epsilon-Fe5Al8, zinc substitutional on iron (Zn(Fe)) (13-fold site), 1 in every 10 substituted
functional: PBEsol
substitution energy: 0.42 eV

tetragonal Bi1 La3 Sn4 in I4/mcm, neutral vacancy on the bismuth sublattice (V(Bi)), 32-atom host supercell, chemical potentials taken from the elemental phases
functional: HSE06
remark: doubtful: it includes the strain energy of another functional's geometry
defect formation energy: 1.72 eV